Computed values

We ran r2SCAN+rVV10 on SrMn2OTe2 (space group Pmmn) and found that its bulk modulus B0 is 42 GPa. We ran HSE06 with spin-orbit coupling where it matters, at 300 K on BeCN2 (space group #38) and found that its valence-band DOS effective mass md* from HSE06 is 3.66 m_0. When the MnAl6C4(01-11) surface (space group #164) is calculated with r2SCAN, the surface energy is 1.49 J/m2. We ran Boltzmann equation in r2SCAN+rVV10 on Sr2CdSb2 (space group Cmc21) (temperature: 300) and found that its average lattice thermal conductivity at 300 K from the Boltzmann transport equation with r2SCAN is 1.33 W m-1 K-1, its smallest eigenvalue of the κL tensor at 300 K (r2SCAN-BTE) is 1.06 W m-1 K-1, its κL,max/κL,min at 300 K (r2SCAN, BTE) is 1.68, its average frequency-normalised phonon linewidth at 300 K (Boltzmann transport, r2SCAN) is 2.34 % and its r2SCAN BTE coherent share of κ_lat at 300 K is 10.65 %. When thiospinel MnCr2S4 is calculated with r2SCAN, the shear modulus G is 37 GPa and the E is 97 GPa. When Ba3Zn7O10 (space group Pmmm) is calculated with r2SCAN, the ion-clamped dielectric constant is 4.57, the min ω_opt(Γ) is 31 cm⁻¹, the highest zone-centre vibrational frequency including the LO shift is 591 cm⁻¹ and the average frequency of the IR-active modes is 128 cm⁻¹. When P4S6 (space group #216) is calculated with HSE06, the theoretical band-gap energy is 2.72 eV. When A-type Gd2O3 is calculated with r2SCAN (remark: without scattering by spins), the phononic thermal conductivity κph parallel to the crystallographic a axis at 300 K from the BTE at the r2SCAN level is 5.08 W m-1 K-1, the κL along b at 300 K (r2SCAN, phonon BTE) is 5.08 W m-1 K-1, the c-axis lattice thermal conductivity at 300 K from the Boltzmann transport equation with r2SCAN is 4.82 W m-1 K-1, the average lattice thermal conductivity κL at 300 K without isotope scattering (Boltzmann transport equation, r2SCAN) is 5.01 W m-1 K-1 and the maximum directional lattice thermal conductivity at 300 K from the Boltzmann transport equation with r2SCAN is 5.08 W m-1 K-1. Experiment gives Gd2O3 (Ia-3) a thermal conductivity of 0.1 W/(cm K). We ran r2SCAN on LaScSiO (space group #129) and found that its net magnetic moment μ is 0.00 μB per atom. We ran r2SCAN with the gap of HSE06, with independent particles on Sn2OIF (space group Cccm) (gap: HSE06, wavelength: 248, period: 100, width: 30, height: 150) and found that its real part of the film's complex refractive index at 248 nm is 2.83 and its 248 nm k value of the film is 1.85. When LiGeNbO5 (space group #62) is calculated with r2SCAN+rVV10, the shear modulus G is 52 GPa and the E is 134 GPa. When GeSi2O6 (space group #96) is calculated with r2SCAN, of the electrons alone, at long wavelengths, the double refraction is 0.007 and the n is 1.541. We ran HSE06 on Na2GeS3 (space group #36) and found that its theoretical Eg (direct) is 3.63 eV. When Sn2TeI2 (space group R-3m) is calculated with r2SCAN+rVV10, the net magnetic moment μ is 0.00 μB per atom. When In16O17 (space group #38) is calculated with r2SCAN, the shear modulus G is 34 GPa and the E is 90 GPa. When Al2BiAs (space group #122) is calculated with r2SCAN, the ρ_calc is 5.18 g cm⁻³, the signed distance to the hull of all other phases (positive above) is 35 meV per atom and the atomisation energy per atom is 3.37 eV/atom.